Within DFT-HSE06, AuMoNb₂ (space group #225) (remark: doubtful: the cell is unstable against strain in DFT) is found to have a VRH shear modulus G of 24.18 GPa, a modulus of elasticity (Hill average) of 69.93 GPa, an elastic stiffness constant C11 of 221.9 GPa, an elastic stiffness constant C12 of 211.8 GPa, an elastic stiffness constant C44 of 58.68 GPa and a Poisson's ratio from the Hill-averaged bulk and shear moduli of 0.446.